Simulation summary

With N12, we obtain for Cs4S4SeTe in No. 8 a m_e* of 0.65 mₑ. With BLYP, we obtain for rock-salt NbC in Fm-3m (+3.6% shear strain between [110] and [001]) a density of states N(E) averaged over approximately E_F ± 0.2 eV of 0.398 states/eV per atom, a mean Fermi speed of 7.442 10⁵ m/s, an E_strain of 7.568 meV atom⁻¹ and a shear component of the stress tensor of 5.861 GPa. Calculations on MoNi in No. 51 with hybrid DFT (HSE06) yield an average volume per atom of 13 Å3/atom. Calculations on NaCu2 in Fd-3m with r²SCAN+SOC yield a density of states N(E) averaged over approximately E_F ± 0.2 eV of 0.263 states/eV per atom.